According to MACE-MPA-0 (machine-learned potential), cubic HfAg<sub>3</sub>C (hafnium silver carbide) [Pm-3m, no. 221] has a single-crystal elastic constant C11 of 160.1 GPa, a single-crystal elastic constant C12 of 79.05 GPa and a single-crystal elastic constant C44 of -6.61 GPa.
According to PBE, tetragonal intermetallic MnFe [P4/mmm, no. 123] (ε<sub>biax</sub> = -1.5% in the (100) plane) (remark: doubtful) has a V/N of 10 Å³/atom.
According to PBE+U, trigonal SrNi<sub>2</sub>Ge<sub>2</sub>O<sub>8</sub> [P-3c1, no. 165] has a net magnetic moment μ of 0.0 μB per atom.
According to rSCAN, rhombohedral ordered CdS<sub>0.2</sub>Se<sub>0.8</sub> [R3m, no. 160] (ε<sub>biax</sub> = +1% in the (001) plane) has an electron band mass of 0.10 m_0.
At the PBEsol level, monoclinic ordered Sc<sub>0.75</sub>In<sub>0.25</sub>N [C2/m, no. 12] ((001) biaxial strain, ε<sub>∥</sub> = +2%, ε<sub>⊥</sub> = 0) shows a strain energy of 13.21 meV per atom and a ⟨σ<sub>∥</sub>⟩ (tension positive) of 8.854 GPa.
At the PBE level, rhombohedral SrTiNi<sub>2</sub>As<sub>2</sub> (strontium titanium nickel arsenide) [R3m, no. 160] (cell parameters taken from SrTiNi<sub>2</sub>Sb<sub>2</sub>) shows a N(E) within ~0.2 eV of E<sub>F</sub> of 0.315 states/eV per atom.
At the PBEsol level, rhombohedral CdZn<sub>2</sub>In<sub>2</sub>O<sub>6</sub> (cadmium zinc indium oxide) [R3m, no. 160] (ε<sub>biax</sub> = +0.8% in the (11-20) plane) shows an electron band mass of 0.11 m_0.
According to LAK, orthorhombic Hf<sub>4</sub>ZrCN<sub>4</sub> [Imm2, no. 44] has a N(E) within ~0.2 eV of E<sub>F</sub> of 0.276 states/eV per atom.
At the r2SCAN level, 4H-GeC [P63mc] shows a hole eff. mass (directional harmonic avg.) of 0.434 m_0.
At the PBEsol level, NbMo [R-3m] shows a unit-cell parameter a of 3.071 Å, a c of 12.29 Å, a mass density of 9.374 g/cm³ and a mean distance to the closest neighbouring atom of 2.709 Å.
At the PBE level, cubic copper(I) fluoride (CuF) [F-43m, no. 216] shows a mass density of 4.690 g/cm³, a mean distance to the closest neighbouring atom of 2.117 Å, a unit-cell parameter a of 4.890 Å and a mean distance between the fluorine site and the 4 closest atoms of 2.117 Å.
According to PBEsol, Fe3TeO6 [R-3] (on the lattice of Mn3TeO6) (remark: doubtful: the cells may be in different spin or electronic states, so their differences needn't come from the stated change) has a mean distance to the closest neighbouring atom of 1.992 Å and a mean distance between the iron site and the 6 closest atoms of 2.161 Å.